DFT results

r2SCAN+rVV10 gives a surface Ru atom (bonded to 9 Ru, and to Mo of the adsorbate; level with the adsorbate-free surface's top heavy atom) beside the adsorbed product of the step MoCl5 → MoCl4* + Cl* on bare (0001)-oriented ruthenium surface (coverage 0.99 per nm²) (remark: the product may have lower forms) a shortest bond length Ru-Ru of 2.62 Å, a longest bond length Ru-Ru of 2.74 Å and a bond length Ru-Mo (to the adsorbate) of 2.18 Å.